DFT results

Q: What does HSE06 on r²SCAN geometries give for an In atom (neighbours O at 2.10, 2.11, 2.13 and 2.14 Å; nearest metal In at 3.12 Å; 2.18 Å from the defect) with the most spin in its sphere at an O vacancy (charge +1; the missing O was bonded to 2 In, 1 Ga and 1 Zn; nearest metals Ga at 1.9 Å, Zn at 2.0 Å, In at 2.2 Å, In at 2.3 Å and In at 3.7 Å) in melt-quenched amorphous InGaZnO4 (quench rate 270 K/ps) (remark: a learned potential made the glass; it may ionize in a larger cell; this form is never the stable one in HSE06)?
A: The s-like net spin within the atom's PAW radius is 0.058 electrons, the atomic p spin population (PAW sphere) is 0.022 electrons and the net spin of d character in the atom's projector augmented-wave sphere is 0.006 electrons.